First-principles data

Formula  Space group  Case  Method  Remark  log10 of the vacancy concentration per host atom required to trap 50% of the P at 100 °C  log10 of the vacancy concentration per host atom required to trap 50% of the P at 400 °C  log10 of the vacancy concentration per host atom required to trap 50% of the P at 800 °C
zirconium disilicide  #63  phosphorus trapped by the silicon vacancy, the lowest of the inequivalent Si sites  r²SCAN  not checked against measurements  -52.8  -29.3  -18.3
trimolybdenum silicide  #223  phosphorus trapped by the silicon vacancy  r2SCAN+rVV10 on rescaled r2SCAN geometries  not checked against measurements  -118.5  -65.6  -41.0